When the (110) facet of cubic RhBi8Ag7Cs16Cl48 in Fm-3m, no. 225 is calculated with DFT (r2SCAN) (remark: may be polar), the surface energy per unit area is 0.25 J m-2.

When tetragonal BiW3V2 in I4/mmm, no. 139 is calculated with DFT (r2SCAN), the density ρ is 13.28 g/cm³, the energy relative to competing phases is 82 meV per atom, the atomisation energy per atom is 5.92 eV atom⁻¹ and the electronic density of states at the Fermi level N(E_F) is 0.52 per eV per atom.

We ran r2SCAN+rVV10 on Se3O4 in P3121 and found that its magnetic moment is 0.00 μB/atom.

When rhombohedral Hf7Cu4S16 in R-3m, no. 166 is calculated with r2SCAN+rVV10, the magnetic moment is 0.00 μB/atom.